crystal	system	functional	remark	result
Si(111) whose top-layer Si atoms each carry one H	etch step (*Si)GeHF2 + H2O(g) → *SiH + GeHF2(OH)(g) (H2O breaking the last Ge-Si back bond), surface unit cell of 1.15 nm²	r2SCAN+rVV10	this method missed its lab check on barriers	activation barrier (from the adsorbed state) 1.91 eV; transition-state energy (relative to the separated reactants) 1.61 eV; reverse barrier (from the adsorbed products) 1.68 eV; overall barrier (largest rise from any state to a later one, desorption included) 1.91 eV
SiOCH, modeled as methylated amorphous SiO2 with 2.8 Si-CH3 and 1.4 OH per nm²	reaction O-H* + SiH2I2 → O-SiH2I* + HI, 1.45 nm² surface unit cell	rev-vdW-DF2//r2SCAN+rVV10	r2SCAN+rVV10 missed its lab check on barriers; one patch of a glass that a learned potential made; the slab may have a lower form	activation barrier (from the adsorbed state) 0.89 eV; transition-state energy (relative to the separated reactants) 0.33 eV